| compound | space group | theory | result |
|---|---|---|---|
| LaAu8Al2 | No. 2 | r²SCAN | La 5d partial density of states at the Fermi level per eV per La atom 0.58; La 4f partial density of states at the Fermi level per eV per La atom 0.090; Au 5d partial density of states at the Fermi level per eV per Au atom 0.074; Al 3p partial density of states at the Fermi level per eV per Al atom 0.33 |
| ZrPd6Bi | No. 123 | r²SCAN | bulk modulus 157 GPa |
| ScSnF7 | No. 4 | r²SCAN | Vzz at the Sc nucleus 2.73 ×10²¹ V/m²; electric field gradient asymmetry η at the scandium nucleus 0.52; Sc NQCC (absolute value) 14.5 MHz; highest zero-field quadrupole resonance frequency of the Sc nuclei 3.02 MHz; Vzz at the Sn nucleus -5.61 ×10²¹ V/m²; electric field gradient asymmetry η at the tin nucleus 0.08 |
| Ba6La2Al4O15 | No. 13 | HSE | theoretical direct band gap 5.68 eV; theoretical band gap including spin-orbit coupling 5.68 eV |